Simulation summary

mBEEF predicts that Na substituting for Ti in TiCr2 [Fd-3m] (1 in 8) has a density of states within about 0.4 eV of the Fermi level of 0.885 states/eV per atom.
HSE06 gives a neutral missing Ag atom (v<sub>Ag</sub>) in Au-Ag-Sn compound Au<sub>4</sub>Ag<sub>4</sub>Sn [I4/mmm] (27-atom cell, from the pure elements) (remark: doubtful: it includes the strain energy of another functional's geometry) a defect formation energy of 0.67 eV.
PET-OMat-S (machine-learned potential) predicts that the Pt-Cu-Al compound Pt<sub>4</sub>Cu<sub>3</sub>Al [C2/m] has an elastic constant C44 of 92.31 GPa, a Poisson's ratio (Hill average) of 0.353, a longitudinal speed of sound in a polycrystal of 4.275 km/s, a transverse speed of sound in a polycrystal of 2.040 km/s and an elastic Debye temperature of 284.0 K.
MS-B86bl gives the (100) surface plane of potassium rhodium phosphide (KRh<sub>2</sub>P<sub>2</sub>) [I4/mmm] (7.8 Å film) (remark: doubtful: it includes the strain energy of another functional's geometry) a surface energy of 1.02 J/m².
rev-vdW-DF2 predicts that a Se substitutional on O (Se<sub>O</sub>) (site 1 of 2) in molybdenum dioxide (MoO<sub>2</sub>) [R3m] (1 in 24) has a substitution energy of 2.68 eV.
HISS gives a thin (101)-oriented layer of Ag-Al compound Ag<sub>6</sub>Al (about 9 Å thick ({771} on the underlying cubic axes), with Au for the outermost Ag) a work function of 4.28 eV.
rMS-RPBEl gives a neutral Sn vacancy (site 2 of 2) in MgCd2Sn2Se5 [Cm] (30-atom cell, from the pure elements) (remark: doubtful: it includes the strain energy of another functional's geometry) a defect formation energy of 0.34 eV.
r²SCAN+rVV10 gives a Li substitutional on Zn (Li<sub>Zn</sub>) in Y-Co-Zn compound Y<sub>2</sub>Co<sub>2</sub>Zn [P4/mbm] (1 in 6) (remark: doubtful: it includes the strain energy of another functional's geometry) a substitution energy of -0.70 eV.
r2SCAN predicts that a neutral Li-on-I antisite defect (Li<sub>I</sub>) in NiLi<sub>2</sub>O<sub>6</sub>I [R3] (40-atom cell, from the pure elements) (remark: doubtful) has a defect formation energy of 1.94 eV.
PBEsol predicts that the (001) surface plane of Fe-Pt-Pd compound Fe<sub>4</sub>Pt<sub>3</sub>Pd<sub>2</sub> [C2/m] (15.3 Å film) has a density of states within about 0.2 eV of the Fermi level of 0.863 states/eV per atom, a spin polarisation near the Fermi level of -58.06 % and a largest spin moment on one atom of 3.175 μB.
PBEsol predicts that the (010) surface of Nb3Ru [Immm] (9.0 Å film) has a computed band gap of 0.00 eV.
PET-OMat-S (machine-learned potential) gives SnGe<sub>2</sub>SiSeS<sub>7</sub> [P1] a shear modulus (Hill average) of 11.16 GPa, a Young's modulus (Hill average) of 27.32 GPa, a highest zone-centre vibration of the computed cell of 519.3 cm⁻¹, an energy of mixing from SnGe2SiSe8 and SnGe2SiS8 in the P2 structure of 6.542 meV/atom, a Poisson's ratio (Hill average) of 0.224 and a longitudinal speed of sound in a polycrystal of 3.199 km/s.
HSE06 predicts that the Sn<sub>4</sub>SeTe<sub>3</sub>(110) surface [P2/c] (11.1 Å film) has a computed smallest direct gap of 0.742 eV.
HSE06 predicts that the (001) surface plane of titanium orthosilicate (TiSiO<sub>4</sub>) [P2<sub>1</sub>/c] (9.5 Å film) has an electron affinity of 3.68 eV.
LDA predicts that a thin (11-20)-oriented layer of Ti-Au-Al compound TiAuAl (about 9 Å thick, with Cd for the outermost Al) has a work function of 4.99 eV.
HSE06 gives the trirutile-type lithium hexafluorogermanate(001) surface (8.8 Å film) a mean distance to the nearest neighbour of 1.833 Å, a distance between the film's outermost nuclei of 7.021 Å and a shortest distance between two atoms of 1.786 Å.
r2SCAN gives the Nb-Ni-Cu compound Nb<sub>2</sub>Ni<sub>9</sub>Cu [P4/mmm] a lattice constant a of 3.609 Å and a lattice constant c of 10.68 Å.
HSE06 predicts that the (101) surface plane of Hf-Nb-Zn compound Hf<sub>4</sub>NbZn<sub>5</sub> [P4/mmm] (9.8 Å film) has a work function of 4.00 eV.
r2SCAN predicts that the (110) surface of fluorite-type PtSn2 [Fm-3m] (4.6 Å film) has a density of states within about 0.2 eV of the Fermi level of 0.601 states/eV per atom.
rMS-RPBEl predicts that titanium molybdenum aluminum nitride (Ti<sub>5</sub>Mo<sub>3</sub>Al<sub>4</sub>N<sub>4</sub>) [P3m1] has a density of states within about 0.4 eV of the Fermi level of 0.525 states/eV per atom.
PBEsol predicts that strontium titanium osmium oxide (Sr<sub>2</sub>TiOsO<sub>6</sub>) [Fm-3m] has a density of states within about 0.4 eV of the Fermi level of 0.455 states/eV per atom.
PET-OMat-S (machine-learned potential) predicts that the Mn-Fe-Co-Pd compound Mn<sub>2</sub>Fe<sub>4</sub>CoPd<sub>5</sub> [Pmm2] (remark: not the ground state) has a volume of 13.8 Å³ per atom.
HSE06 gives the (010) surface plane of bismuth vanadate (BiVO<sub>4</sub>) [Pbcn] (5.9 Å film) a surface energy of 0.20 J/m².
N12 predicts that the (001) surface plane of scandium(III) selenide (Sc<sub>2</sub>Se<sub>3</sub>) [Fddd] (17.1 Å film) (remark: doubtful: it includes the strain energy of another functional's geometry) has a surface energy of 0.34 J/m².